* Ti3NbRh2 (space group P4/mmm): DFT (r2SCAN) reflectance (450 nm) 49 %, reflectance (550 nm) 53 %, reflectance (633 nm) 55 %, reflectance (650 nm) 56 %
* Mg5Pt6Zn (space group Cmmm): DFT (r2SCAN) reflectance (450 nm) 57 %, reflectance (550 nm) 60 %, reflectance (633 nm) 64 %, reflectance (650 nm) 64 %